DFT results

rev-vdW-DF2 run on reaction Ru(cyclo[CH2CHCHCHCHCH])(cymene)* → Ru(cymene)* + cyclo[CH2CHCHCHCHCH]* on Ru(10-15), cymene: p-cymene (remark: this method missed its lab check) finished: activation barrier from the adsorbed reactant = 0.38 eV
r²SCAN+rVV10//rev-vdW-DF2 run on *Mo(CH3)Cl2 → *Mo(CH3)Cl + *Cl over Mo(110) (remark: the same calculation in rev-vdW-DF2 missed its lab check) finished: activation barrier from the adsorbed reactant = 0.14 eV
r²SCAN+rVV10//rev-vdW-DF2 run on the reaction IrF3* → IrF2* + F* on Ir(111) (remark: the same calculation in rev-vdW-DF2 missed its lab check) finished: activation barrier from the adsorbed reactant = 0.71 eV
optB88-vdW//rev-vdW-DF2 run on HCO_ads → CH_ads + O_ads step on the Ru/Si-terminated surface of CsCl-type RuSi(110) (remark: the same calculation in rev-vdW-DF2 missed its lab check) finished: activation barrier from the adsorbed reactant = 0.96 eV
r²SCAN+rVV10//rev-vdW-DF2 run on reaction Mo((CH3)3CN)2(N(CH3)2)2(NH2)* → Mo((CH3)3CN)2(N(CH3)2)2* + NH2* on Mo/N-terminated β-Mo2N(001) (remark: the same calculation in rev-vdW-DF2 missed its lab check) finished: activation barrier from the adsorbed reactant = 0.44 eV
rev-vdW-DF2 run on TiI4(a) → TiI3(a) + I(a) on the Al-terminated (110) face of Al3Ti (remark: this method missed its lab check) finished: activation barrier from the adsorbed reactant = 0.09 eV, energy of the transition state relative to the gas-phase reactant = -2.35 eV
optB88-vdW//rev-vdW-DF2 run on reaction Ni(tmeda)* → Ni(CH3N(CH2)CH2CH2N(CH3)CH3)* + H* on Ni/Si-terminated NiSi(111), tmeda: tetramethylethylenediamine (remark: the same calculation in rev-vdW-DF2 missed its lab check) finished: activation barrier from the adsorbed reactant = 1.44 eV
r²SCAN+rVV10//rev-vdW-DF2 run on ring-opening step cyclo[CH(O)CHCHCHCH]* -> CHCHCHCHCHO* on the Cu(111) surface (remark: the same calculation in rev-vdW-DF2 missed its lab check) finished: activation barrier from the adsorbed reactant = 0.77 eV
optB88-vdW//rev-vdW-DF2 run on elementary step PF3* → PF2* + F* at the Co/Si-terminated (100) surface of CoSi (remark: the same calculation in rev-vdW-DF2 missed its lab check) finished: activation barrier from the adsorbed reactant = 0.81 eV, energy of the transition state relative to the gas-phase reactant = -1.03 eV
r²SCAN+rVV10//rev-vdW-DF2 run on reaction Rh(cod)(Cp)* → Rh(Cp)* + cod* on Rh(111) precovered with 3.8 NH per nm², 1.57 nm² cell, cod: 1,5-cyclooctadiene (remark: the same calculation in rev-vdW-DF2 missed its lab check on clean surfaces' barriers; the energy of spin polarization is rev-vdW-DF2's; DFT didn't follow the whole path; the slab's lower magnetic state isn't used) finished: activation barrier from the adsorbed reactant = 1.85 eV, energy of the transition state relative to the gas-phase reactant = 0.62 eV
rev-vdW-DF2 run on the reaction TiF* → Ti* + F* on Si/Ti-terminated Ti5Si3(0001) (remark: this method missed its lab check) finished: activation barrier from the adsorbed reactant = 0.72 eV
optB88-vdW//rev-vdW-DF2 run on SiH2OH(ads) → SiH2(ads) + OH(ads) on hexagonal MoSi2(10-11) (Si termination) (remark: the same calculation in rev-vdW-DF2 missed its lab check; the surface itself rearranges) finished: activation barrier from the adsorbed reactant = 0.11 eV
RPBE//rev-vdW-DF2 run on C2H5(a) → CH3(a) + CH2(a), CoAl(110), Al/Co termination finished: activation barrier from the adsorbed reactant = 1.20 eV
optB88-vdW//rev-vdW-DF2 run on SiI2CH2CHCH2_ads → SiICH2CHCH2_ads + I_ads on silicon-terminated CoSi2(111) (remark: the same calculation in rev-vdW-DF2 missed its lab check) finished: activation barrier from the adsorbed reactant = 0.18 eV
r²SCAN+rVV10//rev-vdW-DF2 run on the reaction Ti(N(CH3)2)2* → Ti(CH3NCH2)(N(CH3)2)* + H* on Si-terminated C49-TiSi2(021) (axes a < c < b) (remark: the same calculation in rev-vdW-DF2 missed its lab check; the barrier may be too low, as DFT didn't follow the whole path) finished: activation barrier from the adsorbed reactant = 0.88 eV
r²SCAN+rVV10//rev-vdW-DF2 run on the reaction Al(N(CH3)2)2Cl* → Al(N(CH3)2)Cl* + N(CH3)2* on Al-terminated θ-CuAl2(001) (remark: the same calculation in rev-vdW-DF2 missed its lab check) finished: activation barrier from the adsorbed reactant = 0.67 eV, energy of the transition state relative to the gas-phase reactant = -2.38 eV